Within HSE06+TS (on r2SCAN+rVV10's structures), Bi2TeS5 [#11] (scheme: MBD-FI, parts: layers) is found to have an exfoliation energy per unit area (HSE06+TS-vdW) of 27.4 meV Å⁻².
Within HSE06+TS (on r2SCAN+rVV10's structures), AlAsSe3 [#36] (scheme: MBD-FI, parts: layers) is found to have an exfoliation energy per unit area (HSE06+TS-vdW) of 18.8 meV Å⁻².
Within HSE06+TS (on r2SCAN+D4's structures), CdI2-type ZrTe2 (scheme: MBD-FI, parts: layers) is found to have an exfoliation energy per unit area (HSE06+TS-vdW) of 28.16 meV Å⁻².
SbSe2 [C2/m] (scheme: MBD-FI, parts: layers) was studied in HSE06+TS (on r2SCAN+D4's structures), where its exfoliation energy per unit area (HSE06+TS-vdW) equals 18.0 meV Å⁻².
beta-SnS [Cmcm] (scheme: MBD-FI, parts: layers) was studied in HSE06+TS (on r2SCAN+rVV10's structures), where its exfoliation energy per unit area (HSE06+TS-vdW) equals 30.8 meV Å⁻².
monoclinic As2Se3 (scheme: MBD, parts: layers) was studied in HSE06+TS (on r2SCAN+D4's structures), where its exfoliation energy per unit area (HSE06+TS-vdW) equals 15.3 meV Å⁻².
Within HSE06+TS, monoclinic GaTe (scheme: MBD-FI, parts: layers) is found to have an exfoliation energy per unit area (HSE06+TS-vdW) of 17.4 meV Å⁻².
Sn2CaP2 [#194] (scheme: MBD-FI, parts: layers) was studied in HSE06+TS (on r2SCAN+rVV10's structures, with its gain from restacking), where its exfoliation energy per unit area (HSE06+TS-vdW) equals 29.5 meV Å⁻².
Within HSE06+TS (on r2SCAN+D4's structures), LiNO2·H2O [P21/c] (scheme: MBD-FI, parts: layers) (remark: unreliable with an alkali metal) is found to have an exfoliation energy per unit area (HSE06+TS-vdW) of 50.2 meV Å⁻².
Sn2SrO3 [#54] (scheme: MBD-FI, parts: layers) was studied in HSE06+TS (on r2SCAN+rVV10's structures, with its gain from restacking), where its exfoliation energy per unit area (HSE06+TS-vdW) equals 24.0 meV Å⁻².
Within HSE06+TS (on r2SCAN+D4's structures), Sb2Si3O9 [#176] (scheme: MBD-FI, parts: layers) is found to have an exfoliation energy per unit area (HSE06+TS-vdW) of 40.1 meV Å⁻².
Tl2CO3 [#12] (scheme: MBD-FI, parts: layers) was studied in HSE06+TS (on r2SCAN+rVV10's structures), where its exfoliation energy per unit area (HSE06+TS-vdW) equals 25.0 meV Å⁻².